First-principles data

| Crystal | Case | Functional | Remark | Result |
|---|---|---|---|---|
| the reaction HCOOH* + O* → HCOO* + OH* on Ru(0001) precovered with 9.8 O per nm² | 1.02 nm² cell | harmonic transition-state theory on RPBE//rev-vdW-DF2 | the saddle is mainly another motion than the bond's breaking; may be too fast, as any rise to the separated fragments isn't counted | log10 of the backward rate constant in s⁻¹ (300 °C, per site at unit coverages) 5.4 |
| NiCl2* dissociating to NiCl* and Cl* on δ-Ni2Si(100) (b < a < c), Ni-terminated and precovered with 22.9 Ni/nm² | 1.05 nm² cell | harmonic transition-state theory on r2SCAN+rVV10//rev-vdW-DF2 | the same calculation in rev-vdW-DF2 missed its lab check on clean surfaces' barriers; may include the slab's own magnetism; no saddle was found on the path | log10 of the backward rate constant in s⁻¹ (300 °C, per site at unit coverages) 12.3; log10 of the reaction probability per collision from the gas (300 °C) 0.0 |
| SiI3OCH(CH3)2* dissociation into CH3CH(CH3)O* and SiI3* on the Si/Ti-terminated Ti5Si3(0001) surface | - | harmonic transition-state theory on RPBE//rev-vdW-DF2 | the program warned about an electronic state; it probably has a faster way to split; further bonds break past the saddle | log10 of the backward rate constant in s⁻¹ (300 °C, per site at unit coverages) -7.2; log10 of the reaction probability per collision from the gas (300 °C) -0.1 |
| the reaction CoH(PF3)4* → CoH(PF3)3* + PF3* on Co/Si-terminated CoSi2(110) | - | harmonic transition-state theory on RPBE//rev-vdW-DF2 | - | log10 of the backward rate constant in s⁻¹ (300 °C, per site at unit coverages) -12.5; log10 of the reaction probability per collision from the gas (300 °C) -21.3 |